{"compound": "ThOTe", "space_group": "P4/nmm, #129", "method": "BEEF-vdW", "remark": "it relaxed far from the starting structure", "ΔE_f [eV per atom]": -2.6}
{"compound": "tetragonal U3Si", "method": "PBE0", "magnetic moment per atom [Bohr magnetons per atom]": 0.0}